First-principles data

Task: estimate the PET-OMAD-S (machine-learned potential) result for InBP₂ (P3m1, #156) (remark: without LO-TO splitting).
Answer: maximum zone-center phonon frequency (no LO-TO splitting) 692 1/cm

Q: What does PET-OMat-S (machine-learned potential) give for AlIn₆Sb₅As₂ (R3m, #160) (remark: without LO-TO splitting)?
A: The maximum zone-center phonon frequency (no LO-TO splitting) is 333 1/cm.